Simulation summary

[GGA-PBEsol] Y2Co2Zn [P4/mbm, tetragonal], neutral Y(Zn), supercell of 30 atoms: DOS within ~0.4 eV of E_F = 0.927 states/eV per atom
[r2SCAN meta-GGA] Al3P2As [P-4m2, tetragonal], neutral Al(As), supercell of 48 atoms (remark: doubtful: the moment doesn't fit the electron count, so bands are partly filled on this k-mesh): total spin moment per cell = 0.667 μB, largest local spin magnetic moment μ_spin = 0.127 μB
[TASK] HfSn2GeO8 [Immm, orthorhombic], neutral Ge(Sn), supercell of 24 atoms: median photon energy hν for optical transitions = 11.02 eV
[GGA-PBEsol] Nb3V3Mo6Si4 [P1, triclinic]: E_f = -0.48 eV atom⁻¹
[HSE03] Hf2TaGe6 (001) [C222, orthorhombic], 13.8 Å thick film (remark: doubtful: it includes the strain energy of another functional's geometry): surface energy = 1.73 J m⁻²
[HSE12] Pt2NiAg, (11-20) film, about 8 Å thick, with Cu for the outermost Ag: net magnetization = 0.52 Bohr magnetons per atom
[MACE-MPA-0 (machine-learned potential)] SrPdZnGe2 [I-4m2, tetragonal]: softest optical mode frequency at q = 0 (negative if unstable) = 19.81 cm^-1
[r2SCAN+rVV10] In2SiS2Se [P-1, triclinic], isolated sheet, 2L: electron affinity (EA) = 3.03 eV